| Compound | Symmetry | Theory | Electronic density of states near the Fermi level (within about 0.2 eV) [states/eV per atom] | avg. Fermi velocity v<sub>F</sub> [10⁵ m/s] | Hill shear modulus [GPa] | Aggregate Young's modulus Y (VRH) [GPa] | Stiffness matrix element C11 [GPa] | Stiffness matrix element C12 [GPa] |
|---|---|---|---|---|---|---|---|---|
| NbSiC<sub>2</sub> | P-4m2 | PBEsol | 0.638 | 3.546 | 40.02 | 112.5 | 339.2 | 87.33 |